Calculated properties

Q: What does DFT-HSE06 give for Y on Al's site next to a vacancy of N in wurtzite AlN in P63mc (charge +2, spin 1/2, about Cs symmetry, nucleus: Al with 4 N at 1.82 to 2.22 Å, 3.82 Å from the atom with the most spin) (remark: the isotropic part lacks core polarization)?
A: The ²⁷Al principal hyperfine constant Aii (smallest in magnitude) is -3.62 MHz, the intermediate-magnitude principal component of A(²⁷Al) is -8.39 MHz and the largest-magnitude principal value of the ²⁷Al hyperfine tensor is -8.42 MHz.